compound & space group & theory & remark & formation energy [eV per atom] \\
\hline
Ag2MnGaSe4 & Ama2 & DFT-r2SCAN & doubtful: it includes the strain energy of another functional's geometry & -0.48 \\
ZrNb3Si2 & Fmm2 & DFT-r2SCAN & - & -0.67 \\
SnSi6C7 & Imm2 & AM05 & doubtful: it includes the strain energy of another functional's geometry & -0.03 \\
lithium disulfide (LiS) & Fm-3m & r²SCAN+D3(BJ) & - & -0.69 \\
NaAgBaCrV2O8 & P3m1 & DFT-r2SCAN & - & -2.40 \\
Nb2Co2GaBi & I-42d & DFT-HSE06 & - & -0.09 \\
SrTiSb2O8 & C2/c & TPSS & doubtful: it includes the strain energy of another functional's geometry & -1.97 \\
Hf2VTe6 & C2/m & r²SCAN+D3(BJ)-ATM & - & -0.78 \\